DFT results

(10$\bar{1}$0)-oriented BaV$_2$CoO$_8$ surface (P$\bar{3}$), 13.4 Å thick film | DFT (PBEsol) | net magnetic moment: 0.1 μB/atom
Pb$_2$Zr$_3$O$_8$ (C2/m) | HSE06 hybrid DFT | bulk modulus: 52 GPa
trinickel silicide (Pm$\bar{3}$m), Cu$_\text{Ni}$, sublattice concentration 1/24 | SOGGA | density of states within about 0.4 eV of the Fermi level: 0.540 states/eV per atom
ZrRu$_2$Si$_2$, thin film exposing the (100) face, roughly 8 angstroms thick, using the ordered phase's crystallographic axes, outermost ruthenium atoms replaced by cobalt | HSE06 hybrid DFT | density of states within about 0.2 eV of the Fermi level: 0.336 states/eV per atom
(1 0 0)-oriented Zr$_2$BN surface (Cmcm), 8.3 Å thick film | r2SCAN meta-GGA | mean distance to the nearest neighbour: 2.091 Å | distance between the film's outermost nuclei: 6.967 Å | shortest distance between two atoms: 1.763 Å
In$_4$S$_2$Se$_3$Te, V$_\text{Se}^{0}$ (site 2 of 3) in a sheet, 20 atoms/cell | DFT (PBEsol) (remark: doubtful) | electron affinity: 5.3 eV
TiWRu$_3$Co$_3$ (P$\bar{4}$m2), Co$_\text{Ru}^{0}$ (next to 6 Co, 2 Ru, 2 Ti and 2 W), 32-atom cell, μ$_i$ = μ$_i$(pure element) | DFT (PBEsol) | formation energy: 0.0 eV
Ni$_6$Zn$_2$C (Fm$\bar{3}$m), V$_\text{Ni}^{0}$, 36-atom cell, μ$_i$ = μ$_i$(pure element) | r2SCAN meta-GGA | formation energy: 1.6 eV
(1 1 0)-oriented niobium monoxide surface (Pm$\bar{3}$m), 3.9 Å thick film | r2SCAN meta-GGA | mean distance to the nearest neighbour: 1.997 Å | distance between the film's outermost nuclei: 2.697 Å | shortest distance between two atoms: 1.985 Å
CdI2-type hafnium diselenide, Ru$_\text{Hf}$, 11.1% Ru-doped | HISS | calculated gap between filled and empty levels: 0.818 eV | net spin moment of the cell: 2 μB | largest spin moment on one atom: 1.727 μB
La$_8$GeSe$_7$ (I4/mmm), P$_\text{Se}$ (site 2 of 2), sublattice concentration 1/14 | DFT-LDA (remark: doubtful: it includes the strain energy of another functional's geometry) | substitution energy: 0.6 eV
(0 1 0)-oriented Ti$_2$Te$_3$ surface (C2/m), 3.7 Å thick film | HSE12s | electron affinity: 4.4 eV